First-principles data

Compound, Space group, Method, Bulk modulus [GPa]
ScSi, Pnma, DFT-PBEsol, 109